Calculated properties

[optB88-vdW] Si2C3 (Imm2, orthorhombic), at 2 gigapascals: near-Fermi-level density of states (DOS, window half-width ≈ 0.2 eV) = 0.139 states/eV per atom
[optB88-vdW] Ti4SiC5 (R3m, rhombohedral): near-Fermi-level density of states (DOS, window half-width ≈ 0.2 eV) = 0.604 states/eV per atom
[DFT-PBEsol] Ni2SnSb (P-6m2), +2.25% biaxial strain in the (11-20) plane: near-Fermi-level density of states (DOS, window half-width ≈ 0.2 eV) = 0.515 states/eV per atom, mean Fermi velocity ⟨vF⟩ = 6.229 10⁵ m/s, elastic strain energy = 9.141 meV per atom, direction-averaged in-plane stress σip (positive for tension) = 3.711 GPa
[rev-vdW-DF2] 1T-CrTe2, fixed NbTe2 cell: near-Fermi-level density of states (DOS, window half-width ≈ 0.2 eV) = 0.579 states/eV per atom, mean Fermi velocity ⟨vF⟩ = 4.042 10⁵ m/s, spin polarization around the Fermi energy = 57.03 %, maximum local spin moment = 2.665 Bohr magnetons
[DFT-PBEsol] HfRu3C (Pm-3m, cubic), under biaxial strain of +0.8% in the (110) plane: near-Fermi-level density of states (DOS, window half-width ≈ 0.2 eV) = 0.287 states/eV per atom, elastic strain energy = 2.908 meV per atom, direction-averaged in-plane stress σip (positive for tension) = 4.521 GPa
[HSEsol+SOC] Zn2InSb2 (I4/mmm, tetragonal): near-Fermi-level density of states (DOS, window half-width ≈ 0.2 eV) = 0.286 states/eV per atom
[AM05] Ti5Si (Cmmm), at 5 GPa: near-Fermi-level density of states (DOS, window half-width ≈ 0.2 eV) = 1.219 states/eV per atom
[OFR2] Cr (Im-3m), +1% biaxial strain in the (001) plane, other dimensions held: near-Fermi-level density of states (DOS, window half-width ≈ 0.2 eV) = 0.667 states/eV per atom, mean Fermi velocity ⟨vF⟩ = 5.331 10⁵ m/s, elastic strain energy = 4.624 meV per atom, direction-averaged in-plane stress σip (positive for tension) = 6.651 GPa
[DFT-r2SCAN] CrV2MoO6 (R3, rhombohedral) (remark: doubtful): near-Fermi-level density of states (DOS, window half-width ≈ 0.2 eV) = 0.627 states/eV per atom, spin polarization around the Fermi energy = -26.19 %, maximum local spin moment = 2.671 Bohr magnetons
[HSEsol] Sc4ZrFe5 (P4/mmm): near-Fermi-level density of states (DOS, window half-width ≈ 0.2 eV) = 0.585 states/eV per atom, spin polarization around the Fermi energy = -19.50 %, maximum local spin moment = 3.097 Bohr magnetons
[vdW-DF2] TiTa5Al2 (P-4m2, tetragonal): near-Fermi-level density of states (DOS, window half-width ≈ 0.2 eV) = 1.510 states/eV per atom
[BEEF-vdW] CrV2Te4 (Cm, monoclinic): near-Fermi-level density of states (DOS, window half-width ≈ 0.2 eV) = 0.657 states/eV per atom, spin polarization around the Fermi energy = 8.48 %, maximum local spin moment = 2.923 Bohr magnetons